First-principles data

1. Gd2 O15 W4 (P2₁/c, #14): derived from Berry phases for the Born charges (r2SCAN+U) maximum principal-axis Born charge Z* for W 5.79 e